Al2CuTa3 (space group P2/m)
functional: PET-OMat-S (machine-learned potential)
K0: 158 GPa

In2NaI3 (space group Immm)
functional: LDA
K0: 21 GPa

MnCr2Ta (space group F-43m)
functional: HISS
K0: 259 GPa

Mn2GaSi (space group P4/mmm)
functional: PET-OMat-S (machine-learned potential)
K0: 146 GPa

cubic NbBaO3
functional: GGA-PBEsol
K0: 187 GPa

At2I (space group C2)
functional: rVV10
K0: 15 GPa

SnGe4C (space group P3m1)
functional: PET-MAD-S 1.6 (machine-learned potential)
K0: 69 GPa

NiBaAs (space group P-6m2)
functional: HSE06
K0: 65 GPa

Zn4MgSSe4 (space group I-4m2)
functional: PET-OMAD-S+D3(BJ) (machine-learned potential)
K0: 66 GPa

GaAlIn2N3Sb (space group Pm)
functional: GGA-PBEsol
K0: 104 GPa

InBN2 (space group P-4m2)
functional: GGA-PBEsol
K0: 220 GPa

Pt5Ru (space group Cmmm)
functional: MACE-MPA-0 (machine-learned potential)
K0: 264 GPa

SnZnCs2Cl6 (space group Fm-3m)
functional: PET-MAD-S 1.6 (machine-learned potential)
K0: 32 GPa

Al2Hg2Sr (space group I4/mmm)
functional: HSE06
K0: 58 GPa

AlIn4N5 (space group I-4m2)
functional: MACE-MPA-0+D3(BJ) (machine-learned potential)
K0: 135 GPa

GaAlIn2B2N6 (space group P1)
functional: PET-OMat-S (machine-learned potential)
K0: 151 GPa

Zr3As (space group Pm-3n)
functional: HISS
K0: 113 GPa

Zn3Hg3S4Te2 (space group Cm)
functional: PET-OMat-S (machine-learned potential)
K0: 48 GPa

GePtS3Se (space group C2/m)
functional: PET-OMAD-S (machine-learned potential)
K0: 52 GPa

CoRuCaAs2 (space group I-4m2)
functional: GGA-PBEsol
K0: 67 GPa

ZrGeS3Te (space group P3m1)
functional: rVV10
K0: 35 GPa

ScMgNO (space group Pmma)
functional: MACE-MPA-0 (machine-learned potential)
K0: 126 GPa

AlInZn3SeS5 (space group R3)
functional: PET-OMat-S (machine-learned potential)
K0: 43 GPa

MgCaK2As2 (space group P-4m2)
functional: N12
K0: 25 GPa

AuHf4GeC2 (space group P-6m2)
functional: PET-OMAD-S (machine-learned potential)
K0: 155 GPa

Al2GaNiAg2Ti3 (space group Amm2)
functional: SevenNet-0 (machine-learned potential)
remark: doubtful: it relaxed to a cell whose proportions differ from the given one's by over 8%
K0: 119 GPa

Cu3Mg2Sb (space group R-3m)
functional: MACE-MPA-0 (machine-learned potential)
K0: 79 GPa

GaBP2 (space group R3m)
functional: PET-OMAD-S+D3(BJ) (machine-learned potential)
K0: 113 GPa

Al3Co (space group P4/mmm)
functional: EAM (force field)
K0: 87 GPa

Cu3Ag3Al2 (space group P-62m)
functional: GGA-PBEsol
K0: 128 GPa

Pt3YGe (space group P4mm)
functional: PET-MAD-S 1.6 (machine-learned potential)
K0: 121 GPa

B27 HfB
functional: PET-OMAD-S (machine-learned potential)
K0: 176 GPa